DFT results

a-SrTiO3, reaction Sr-O + HCl → Sr-Cl + H-O of one molecule with one Sr-O bond, at one 2.44 Å bond picked for a low product, with the attacked Sr bonded to 7 O, and the leaving O to 1 Ti and 3 Sr at angles of 100°, 105° and 111° to the bond, in the product by r2SCAN+rVV10 (remark: a learned potential made the glass; other bonds change too; the molecule splits at another bond first; the attacked bond doesn't fully break) -> distance from the attacked Sr to the leaving O 2.51 Å, distance from the attacked Sr to the molecule's Cl 2.97 Å, distance from the molecule's Cl to the transferred H 5.96 Å, distance from the leaving O to the transferred H 0.97 Å